With DFT-r2SCAN, we obtain for LaAuAl₅ (#123) a calculated band gap including spin-orbit coupling of 0.00 eV.
With DFT-r2SCAN, we obtain for RuPtAl₂ (#123) a calculated band gap including spin-orbit coupling of 0.00 eV.
With DFT-r2SCAN, we obtain for MgHfAgAu (#216) a calculated band gap including spin-orbit coupling of 0.00 eV.
Calculations on Ba₂MnTaS₆ (#225) with DFT-r2SCAN yield a calculated band gap including spin-orbit coupling of 0.00 eV.
Calculations on TiCoNiSn (F-43m) with DFT-r2SCAN yield a calculated band gap including spin-orbit coupling of 0.00 eV.
Calculations on CsEuHgTe3 (Cmcm) with r2SCAN+rVV10 yield a calculated band gap including spin-orbit coupling of 0.00 eV.
With r2SCAN+rVV10, we obtain for Tl₂Pu₂Cl₇ (#65) a calculated band gap including spin-orbit coupling of 0.00 eV.
Calculations on tungsten mononitride (WN) (#62) with DFT-HSE06 yield a calculated band gap including spin-orbit coupling of 0.00 eV.
With DFT-HSE06, we obtain for Ba₂MgIn₂Sb₄ (#12) a calculated band gap including spin-orbit coupling of 0.00 eV.
With DFT-r2SCAN, we obtain for Mn₂AuS₄ (#227) a calculated band gap including spin-orbit coupling of 0.00 eV.
Calculations on Mg30CdZnO32 (P4/mmm) with DFT-HSE06 yield a calculated band gap including spin-orbit coupling of 5.30 eV.
With DFT-r2SCAN, we obtain for Sc₃Hf₅P₈ (#166) a calculated band gap including spin-orbit coupling of 0.00 eV.
Calculations on Sc₃Ir₂Cu (#123) with DFT-r2SCAN yield a calculated band gap including spin-orbit coupling of 0.00 eV.
With DFT-r2SCAN, we obtain for Ca₃GaAlSn₂ (#44) a calculated band gap including spin-orbit coupling of 0.00 eV.
With DFT-r2SCAN, we obtain for Ag₇In₂Sn₂ (#12) a calculated band gap including spin-orbit coupling of 0.00 eV.
Calculations on Ta2W5Mo5 (C2/m) with DFT-r2SCAN yield a calculated band gap including spin-orbit coupling of 0.00 eV.